Compound, Symmetry, Case, Functional, Remark, Result
zinc metagermanate, Amm2, -, r²SCAN, -, E_f -1.7 eV atom⁻¹
Ba2CrNbS4O2, I4/mmm, -, MS1, not the ground state, maximum atom-resolved spin moment 2.820 μB
Al2CuZr, P4/mmm, -, SCAN+rVV10, -, density of states within about 0.2 eV of the Fermi energy 0.377 states/eV per atom; Fermi-surface average of vF 5.733 10⁵ m/s
PSeCl, P3m1, on the lattice of AsSeCl, HSE06+D3, -, lowest Γ-point phonon frequency excluding acoustic modes (imaginary reported as negative) -82.41 cm^-1
Ir2Si, P-62m, -, DFT-LDA, -, density of states within about 0.2 eV of the Fermi energy 0.865 states/eV per atom
BiCsKS4Sc, P2/m, -, GGA-PBEsol, -, E_f -1.3 eV atom⁻¹
Ga5N2As2Sb, R3m, -, r²SCAN, -, E_f -0.1 eV atom⁻¹
In4As3P, Cm, -, PET-OMat-S (machine-learned potential), -, E_f -0.2 eV atom⁻¹